First-principles data

| compound | symmetry | method | result |
|---|---|---|---|
| CuNb4Se8 | C2/m | r2SCAN+rVV10 | plasma frequency 2.10 eV; RMS Fermi velocity 2.77 ×10⁵ m/s; resistivity–mean free path product (ρλ) 32.2 ×10⁻¹⁶ Ω m²; plasma frequency along the direction where it is lowest 0.89 eV; maximum Drude plasma frequency 3.03 eV; ρλ along the most favorable axis 15.6 ×10⁻¹⁶ Ω m² |
| Ni4Se3S | Pmn21 | r²SCAN | density of states at the Fermi level 0.68 per eV per atom |
| Al3PdSr | Cmcm | r²SCAN | hyperbolic spectral bandwidth Δ(ħω) 0.00 eV; average interband contribution to Im(ε) in the 800–2500 nm range 40 |
| Mg2Rh5AuB2 | P4/mbm | r²SCAN | plasma frequency 4.38 eV; RMS Fermi velocity 4.97 ×10⁵ m/s; resistivity–mean free path product (ρλ) 13.7 ×10⁻¹⁶ Ω m²; plasma frequency along the direction where it is lowest 2.26 eV; maximum Drude plasma frequency 6.88 eV; ρλ along the most favorable axis 5.91 ×10⁻¹⁶ Ω m² |
| FeCsBr4 | Pnma | r2SCAN+U+rVV10 | crystallographic density Dx 3.84 g cm⁻³ |
| RhNi2Ca2Ge2 | Pmma | r²SCAN | ρλ product along the least favorable axis 70.0 ×10⁻¹⁶ Ω m² |
| SnNiZr | P63mc | r²SCAN | DOS at the Fermi level (SOC included) 0.17 per eV per atom |
| La4SnBi2Se | P2/m | r2SCAN+rVV10 | elastic stiffness constant C46 17.7 GPa |
| Mg3SrBa2 | P4/mmm | r²SCAN | Ba 5p orbital occupancy per atom 6.0; occupied Ba 5p band center relative to the Fermi level -14.23 eV |
| LiMgAl3H12 | P21/c | r²SCAN | nearest-neighbour bond length d(Al–H) 1.60 Å; nearest-neighbour bond length d(Mg–H) 1.88 Å; nearest-neighbour bond length d(Li–H) 1.90 Å |
| LiMnBr4 | P-1 | r2SCAN+U+rVV10 | mh* (DOS) 3.5 mₑ; NV (300 K) 1.6e+20 cm^-3; E(VB) − E(VB−1) in the spin channel of the valence-band maximum 0.00 eV |
| Bi2RhLa6 | P-62m | r2SCAN+rVV10 | bulk modulus B0 47 GPa |